formula	symmetry	system	theory	remark	result
β-Si3N4	-	P replacing Si (P_Si), charge 0, spin 1/2, about C1 symmetry, nucleus: N with 1 P at 1.69 Å and 2 Si at 1.74 to 1.75 Å, 1.69 Å from the atom with the most spin	DD-PBE0 on HSE06 geometries	this charge is never the stable one	isotropic part of the nitrogen-14 hyperfine tensor 23.4 MHz; axial part b of the ¹⁴N hyperfine interaction (A∥ = a_iso + 2b) 2.77 MHz; quadrupolar coupling constant C_Q for nitrogen-14 -3.22 MHz; atomic spin population (Voronoi partitioning) 0.069 electrons
wurtzite AlN	P63mc, no. 186	Ge replacing N (Ge_N), charge +2, spin 3/2, about C3v symmetry, nucleus: N with 4 Al at 1.84 to 1.91 Å, 3.17 Å from the atom with the most spin, mean of 6 alike	PBEsol on HSE06 geometries	-	isotropic part of the nitrogen-14 hyperfine tensor 2.87 MHz; axial part b of the ¹⁴N hyperfine interaction (A∥ = a_iso + 2b) 1.28 MHz; quadrupolar coupling constant C_Q for nitrogen-14 0.24 MHz; atomic spin population (Voronoi partitioning) 0.072 electrons
sinoite (Si2N2O)	-	complex formed by B replacing Si and H at an interstitial site (B_Si–H_i), charge -1, spin 1/2, about C1 symmetry, nucleus: N with 3 Si at 1.72 Å, 2.63 Å from the atom with the most spin	HSE	this charge is never the stable one	isotropic part of the nitrogen-14 hyperfine tensor 4.56 MHz; axial part b of the ¹⁴N hyperfine interaction (A∥ = a_iso + 2b) 1.57 MHz; quadrupolar coupling constant C_Q for nitrogen-14 -2.27 MHz; electric field gradient asymmetry parameter 0.07; atomic spin population (Voronoi partitioning) 0.025 electrons; l = 0 projected spin population in the atom's PAW sphere 0.002 electrons
wurtzite GaN	P63mc	O on N's site next to a vacancy of Ga, charge -1, spin 1/2, about C1 symmetry, nucleus: N with 4 Ga at 1.94 to 1.96 Å, 2.97 Å from the atom with the most spin	PBEsol on HSE06 geometries	-	isotropic part of the nitrogen-14 hyperfine tensor 2.85 MHz; axial part b of the ¹⁴N hyperfine interaction (A∥ = a_iso + 2b) 1.96 MHz; quadrupolar coupling constant C_Q for nitrogen-14 -0.13 MHz; atomic spin population (Voronoi partitioning) 0.036 electrons